Computed values

At the PET-OMat-S (machine-learned potential) level, IrMnLiO<sub>6</sub> in P312 shows a VRH shear modulus G of 31.11 GPa, an E<sub>VRH</sub> of 79.01 GPa, an elastic constant C<sub>11</sub> of 180.1 GPa, an elastic constant C<sub>12</sub> of 78.05 GPa, an elastic constant C<sub>13</sub> of 17.45 GPa and an elastic constant C<sub>33</sub> of 51.67 GPa. At the PET-MAD-S 1.6 (machine-learned potential) level, Sn<sub>5</sub>AgSb<sub>4</sub> in I4/mmm shows a VRH shear modulus G of 17.56 GPa, an E<sub>VRH</sub> of 47.77 GPa, an elastic constant C<sub>11</sub> of 90.87 GPa, an elastic constant C<sub>12</sub> of 53.92 GPa, an elastic constant C<sub>13</sub> of 23.08 GPa and an elastic constant C<sub>33</sub> of 131.5 GPa. According to PBEsol, La2Pt2Au in P4/mbm has a VRH shear modulus G of 26.59 GPa, an E<sub>VRH</sub> of 73.25 GPa, an elastic constant C<sub>11</sub> of 117.2 GPa, an elastic constant C<sub>12</sub> of 95.37 GPa, an elastic constant C<sub>13</sub> of 79.81 GPa and an elastic constant C<sub>33</sub> of 153.5 GPa. At the PET-OMat-S (machine-learned potential) level, SnCo<sub>3</sub>Ta<sub>2</sub> in P6<sub>3</sub>/mmc shows a VRH shear modulus G of 76.29 GPa, an E<sub>VRH</sub> of 202.5 GPa, an elastic constant C<sub>11</sub> of 313.7 GPa, an elastic constant C<sub>12</sub> of 121.6 GPa, an elastic constant C<sub>13</sub> of 139.9 GPa and an elastic constant C<sub>33</sub> of 329.2 GPa. According to PET-OMat-S (machine-learned potential), Lu<sub>3</sub>YS<sub>4</sub>Te<sub>2</sub> in C2 has a VRH shear modulus G of 24.79 GPa, an E<sub>VRH</sub> of 63.26 GPa, a Γ-point frequency of the computational cell's topmost phonon branch of 317.4 cm^-1, an energy relative to the composition-weighted average of Lu<sub>2</sub>S<sub>2</sub>Te and Y<sub>2</sub>S<sub>2</sub>Te in their Immm forms of 1.254 meV per atom, a Poisson's ratio (Voigt–Reuss–Hill average) of 0.276 and a longitudinal wave velocity of the polycrystalline aggregate of 3.740 km s⁻¹. At the PET-OMat-S (machine-learned potential) level, IrFeTa<sub>6</sub> in Pm-3 shows a VRH shear modulus G of 84.82 GPa, an E<sub>VRH</sub> of 224.8 GPa, an elastic constant C<sub>11</sub> of 386.7 GPa, an elastic constant C<sub>12</sub> of 127.8 GPa, an elastic constant C<sub>44</sub> of 63.50 GPa and a Γ-point frequency of the computational cell's topmost phonon branch of 261.5 cm^-1. At the PET-MAD-S 1.6 (machine-learned potential) level, ZnRaPF in P4/nmm shows a VRH shear modulus G of 20.44 GPa, an E<sub>VRH</sub> of 54.09 GPa, an elastic constant C<sub>11</sub> of 81.72 GPa, an elastic constant C<sub>12</sub> of 29.48 GPa, an elastic constant C<sub>13</sub> of 41.27 GPa and an elastic constant C<sub>33</sub> of 71.81 GPa. At the EAM (force field) level, Ni<sub>3</sub>CoTi<sub>8</sub> in C2/m shows a VRH shear modulus G of 35.87 GPa, an E<sub>VRH</sub> of 97.72 GPa, a Γ-point frequency of the computational cell's topmost phonon branch of 301.5 cm^-1, an energy relative to the composition-weighted average of Ti<sub>2</sub>Co and Ti<sub>2</sub>Ni in their I4/mmm forms of 0.059 meV per atom, a Poisson's ratio (Voigt–Reuss–Hill average) of 0.362 and a longitudinal wave velocity of the polycrystalline aggregate of 5.460 km s⁻¹. According to PET-OMAD-S+D3(BJ) (machine-learned potential), ZnCaMg<sub>2</sub>O<sub>4</sub> in Pmm2 (remark: doubtful: the cell is unstable against strain in DFT) has a VRH shear modulus G of 76.23 GPa, an E<sub>VRH</sub> of 195.9 GPa, a Poisson's ratio (Voigt–Reuss–Hill average) of 0.285, a longitudinal wave velocity of the polycrystalline aggregate of 7.573 km s⁻¹, a transverse sound velocity v<sub>t</sub> of the polycrystalline aggregate of 4.154 km s⁻¹ and a Debye temperature from elastic constants of 634.8 K. According to PET-OMat-S (machine-learned potential), Cu<sub>2</sub>AgPt in R-3m has a VRH shear modulus G of 48.26 GPa, an E<sub>VRH</sub> of 130.5 GPa, an elastic constant C<sub>11</sub> of 239.5 GPa, an elastic constant C<sub>12</sub> of 114.2 GPa, an elastic constant C<sub>13</sub> of 101.4 GPa and an elastic constant C<sub>33</sub> of 217.1 GPa. At the PET-MAD-S 1.6 (machine-learned potential) level, CdZn<sub>2</sub>Li<sub>3</sub>Rb<sub>3</sub>S<sub>6</sub> in F222 shows a VRH shear modulus G of 17.78 GPa, an E<sub>VRH</sub> of 44.45 GPa, a Γ-point frequency of the computational cell's topmost phonon branch of 423.7 cm^-1, an energy relative to the composition-weighted average of RbLiCdS<sub>2</sub> and RbLiZnS<sub>2</sub> in their I-4m2 forms of -2.532 meV per atom, a Poisson's ratio (Voigt–Reuss–Hill average) of 0.250 and a longitudinal wave velocity of the polycrystalline aggregate of 3.910 km s⁻¹. At the MACE-MPA-0 (machine-learned potential) level, CoTi<sub>3</sub>Zr<sub>3</sub>Se<sub>2</sub> in P-62m shows a VRH shear modulus G of 59.16 GPa, an E<sub>VRH</sub> of 156.2 GPa, an elastic constant C<sub>11</sub> of 193.5 GPa, an elastic constant C<sub>12</sub> of 99.72 GPa, an elastic constant C<sub>13</sub> of 122.5 GPa and an elastic constant C<sub>33</sub> of 248.4 GPa. At the PET-MAD-S 1.6 (machine-learned potential) level, SnGeSe<sub>2</sub>Te<sub>2</sub> in P1 shows a VRH shear modulus G of 10.26 GPa, an E<sub>VRH</sub> of 25.57 GPa, a Γ-point frequency of the computational cell's topmost phonon branch of 266.7 cm^-1, a Poisson's ratio (Voigt–Reuss–Hill average) of 0.246, a longitudinal wave velocity of the polycrystalline aggregate of 2.462 km s⁻¹ and a transverse sound velocity v<sub>t</sub> of the polycrystalline aggregate of 1.429 km s⁻¹. At the SevenNet-l3i5 (machine-learned potential) level, Zr<sub>4</sub>C<sub>2</sub>O in C2/m shows a VRH shear modulus G of 77.70 GPa, an E<sub>VRH</sub> of 203.3 GPa, a Poisson's ratio (Voigt–Reuss–Hill average) of 0.308, a longitudinal wave velocity of the polycrystalline aggregate of 6.504 km s⁻¹, a transverse sound velocity v<sub>t</sub> of the polycrystalline aggregate of 3.424 km s⁻¹ and a Debye temperature from elastic constants of 467.5 K. According to SevenNet-0 (machine-learned potential), YLuSb2O8 in C2 has a VRH shear modulus G of 72.99 GPa, an E<sub>VRH</sub> of 187.4 GPa, a Γ-point frequency of the computational cell's topmost phonon branch of 700.7 cm^-1, a Poisson's ratio (Voigt–Reuss–Hill average) of 0.284, a longitudinal wave velocity of the polycrystalline aggregate of 5.872 km s⁻¹ and a transverse sound velocity v<sub>t</sub> of the polycrystalline aggregate of 3.227 km s⁻¹. According to HSE06, AuCaBaO<sub>2</sub>Cl in P2/m has a VRH shear modulus G of 19.06 GPa, an E<sub>VRH</sub> of 50.41 GPa, an energy relative to the composition-weighted average of Ba<sub>2</sub>AuO<sub>2</sub>Cl and Ca<sub>2</sub>AuO<sub>2</sub>Cl in their R-3m forms of 34.45 meV per atom, a Poisson's ratio (Voigt–Reuss–Hill average) of 0.322, a longitudinal wave velocity of the polycrystalline aggregate of 3.662 km s⁻¹ and a transverse sound velocity v<sub>t</sub> of the polycrystalline aggregate of 1.876 km s⁻¹. At the SevenNet-0 (machine-learned potential) level, In<sub>3</sub>Sc<sub>2</sub>YN<sub>6</sub> in Cm shows a VRH shear modulus G of 80.33 GPa, an E<sub>VRH</sub> of 207.4 GPa and a Poisson's ratio (Voigt–Reuss–Hill average) of 0.291. At the MACE-MPA-0 (machine-learned potential) level, CuZnBa<sub>4</sub>H<sub>12</sub> in Cmmm shows a VRH shear modulus G of 23.51 GPa, an E<sub>VRH</sub> of 59.05 GPa, a Γ-point frequency of the computational cell's topmost phonon branch of 1527 cm^-1, a Poisson's ratio (Voigt–Reuss–Hill average) of 0.256, a longitudinal wave velocity of the polycrystalline aggregate of 3.962 km s⁻¹ and a transverse sound velocity v<sub>t</sub> of the polycrystalline aggregate of 2.269 km s⁻¹. According to EAM (force field), AgNiCo<sub>8</sub> in P3m1 has a VRH shear modulus G of 56.98 GPa, an E<sub>VRH</sub> of 153.3 GPa, an elastic constant C<sub>11</sub> of 238.9 GPa, an elastic constant C<sub>12</sub> of 141.2 GPa, an elastic constant C<sub>13</sub> of 108.5 GPa and an elastic constant C<sub>33</sub> of 294.4 GPa. At the SevenNet-0 (machine-learned potential) level, CaScCu2Ge2 in P-3m1 shows a VRH shear modulus G of 29.08 GPa, an E<sub>VRH</sub> of 77.26 GPa, an elastic constant C<sub>11</sub> of 140.5 GPa, an elastic constant C<sub>12</sub> of 71.17 GPa, an elastic constant C<sub>13</sub> of 47.29 GPa and an elastic constant C<sub>33</sub> of 90.31 GPa. According to PET-MAD-S 1.6 (machine-learned potential), Pb<sub>4</sub>Si<sub>4</sub>Ge<sub>5</sub>C<sub>3</sub> in Imm2 has a VRH shear modulus G of 26.14 GPa, an E<sub>VRH</sub> of 69.20 GPa, a Γ-point frequency of the computational cell's topmost phonon branch of 827.6 cm^-1, a Poisson's ratio (Voigt–Reuss–Hill average) of 0.324, a longitudinal wave velocity of the polycrystalline aggregate of 3.924 km s⁻¹ and a transverse sound velocity v<sub>t</sub> of the polycrystalline aggregate of 2.005 km s⁻¹. At the PET-MAD-S 1.6 (machine-learned potential) level, PdTiSi in P-62m shows a VRH shear modulus G of 83.15 GPa, an E<sub>VRH</sub> of 214.4 GPa, an elastic constant C<sub>11</sub> of 282.5 GPa, an elastic constant C<sub>12</sub> of 101.3 GPa, an elastic constant C<sub>13</sub> of 133.2 GPa and an elastic constant C<sub>33</sub> of 228.7 GPa. At the MACE-MPA-0 (machine-learned potential) level, LaRu2Sb2 in I4/mmm shows a VRH shear modulus G of 35.28 GPa, an E<sub>VRH</sub> of 94.59 GPa, an elastic constant C<sub>11</sub> of 151.5 GPa, an elastic constant C<sub>12</sub> of 73.20 GPa, an elastic constant C<sub>13</sub> of 77.80 GPa and an elastic constant C<sub>33</sub> of 130.3 GPa. At the MEAM (force field) level, V<sub>2</sub>Ti in P6<sub>3</sub>/mmc shows a VRH shear modulus G of 61.33 GPa, an E<sub>VRH</sub> of 162.5 GPa, an elastic constant C<sub>11</sub> of 238.0 GPa, an elastic constant C<sub>12</sub> of 114.5 GPa, an elastic constant C<sub>13</sub> of 109.5 GPa and an elastic constant C<sub>33</sub> of 248.5 GPa. According to MACE-MPA-0 (machine-learned potential), Y6CoNiTe2 in Pm has a VRH shear modulus G of 25.03 GPa, an E<sub>VRH</sub> of 64.82 GPa, a Γ-point frequency of the computational cell's topmost phonon branch of 159.7 cm^-1, an energy relative to the composition-weighted average of Y<sub>3</sub>CoTe and Y<sub>3</sub>NiTe in their P21/m forms of 0.830 meV per atom, a Poisson's ratio (Voigt–Reuss–Hill average) of 0.295 and a longitudinal wave velocity of the polycrystalline aggregate of 3.869 km s⁻¹. At the PET-MAD-S 1.6 (machine-learned potential) level, V<sub>6</sub>Ta<sub>7</sub> in R-3m shows a VRH shear modulus G of 72.27 GPa, an E<sub>VRH</sub> of 188.9 GPa, an elastic constant C<sub>11</sub> of 255.6 GPa, an elastic constant C<sub>12</sub> of 120.9 GPa, an elastic constant C<sub>13</sub> of 113.0 GPa and an elastic constant C<sub>33</sub> of 263.1 GPa. At the PBEsol level, Sn<sub>3</sub>Pb<sub>3</sub>Se<sub>2</sub>Te<sub>4</sub> in C2/m shows a VRH shear modulus G of 27.92 GPa, an E<sub>VRH</sub> of 70.00 GPa and a Poisson's ratio (Voigt–Reuss–Hill average) of 0.254. At the MACE-MPA-0 (machine-learned potential) level, Ga<sub>4</sub>Al<sub>2</sub>FeY<sub>2</sub> in I4/mmm shows a VRH shear modulus G of 41.02 GPa, an E<sub>VRH</sub> of 104.5 GPa, a Γ-point frequency of the computational cell's topmost phonon branch of 315.1 cm^-1, an energy relative to the composition-weighted average of Y<sub>2</sub>FeGa<sub>6</sub> and Y<sub>2</sub>FeAl<sub>6</sub> in their Fm-3m forms of 6.301 meV per atom and a Poisson's ratio (Voigt–Reuss–Hill average) of 0.274. At the PET-OMAD-S (machine-learned potential) level, Al<sub>3</sub>Ga<sub>3</sub>SbP<sub>2</sub>As<sub>3</sub> in Cm shows a VRH shear modulus G of 38.09 GPa, an E<sub>VRH</sub> of 96.05 GPa, a Γ-point frequency of the computational cell's topmost phonon branch of 392.8 cm^-1, an energy relative to the composition-weighted average of GaAlPAs and GaAlSbAs in their R3m forms of 0.523 meV per atom, a Poisson's ratio (Voigt–Reuss–Hill average) of 0.261 and an estimated Vickers hardness (empirical correlation) of 5.752 GPa. According to PET-OMat-S (machine-learned potential), Ni<sub>3</sub>PdCo in Cm has a VRH shear modulus G of 80.27 GPa, an E<sub>VRH</sub> of 210.4 GPa, a Poisson's ratio (Voigt–Reuss–Hill average) of 0.311, a longitudinal wave velocity of the polycrystalline aggregate of 5.510 km s⁻¹, a transverse sound velocity v<sub>t</sub> of the polycrystalline aggregate of 2.888 km s⁻¹ and a Debye temperature from elastic constants of 422.6 K. According to PBEsol, Sn<sub>6</sub>SSe<sub>5</sub> in C2/m has a VRH shear modulus G of 29.50 GPa, an E<sub>VRH</sub> of 75.32 GPa, a Poisson's ratio (Voigt–Reuss–Hill average) of 0.277, a longitudinal wave velocity of the polycrystalline aggregate of 3.961 km s⁻¹, a transverse sound velocity v<sub>t</sub> of the polycrystalline aggregate of 2.200 km s⁻¹ and a Debye temperature from elastic constants of 246.7 K. At the PET-MAD-S 1.6 (machine-learned potential) level, Ga<sub>3</sub>Cu<sub>3</sub>Rh in P6<sub>3</sub>/m shows a VRH shear modulus G of 44.08 GPa, an E<sub>VRH</sub> of 118.2 GPa, an elastic constant C<sub>11</sub> of 161.8 GPa, an elastic constant C<sub>12</sub> of 98.15 GPa, an elastic constant C<sub>13</sub> of 96.16 GPa and an elastic constant C<sub>33</sub> of 222.3 GPa.